Calculated properties

1. low-cristobalite SiO<sub>2</sub>(101) (NH<sub>2</sub> coverage: 4.9 nm⁻²), band of the C-H stretch of CH2 bonded to C and N (the lower in wavenumber of 2 such; 5 modes per cell) at the reacting site after the step N-H* + Hf(NEtMe)4 → N-Hf(NEtMe)3* + HNEtMe, 1.6 nm² supercell: r2SCAN+rVV10 (remark: not checked against measurements; one of several forms of this termination; the product may have lower forms) out-of-plane IR intensity per cell 54 km/mol
2. (2×1)-reconstructed Si(100) surface with each dimer atom capped by a single H, band of the rock of CH3 bonded to C (mixed with the N-C stretch of CH3 bonded to N; the lower in wavenumber of 2 such; one mode per cell) at the reacting site after the step Si-H* + Hf(NEtMe)4 → Si-NEtMe* + HfH(NEtMe)3, 1.2 nm² supercell: rev-vdW-DF2 (remark: not checked against measurements; the product may have lower forms) out-of-plane IR intensity per cell 22 km/mol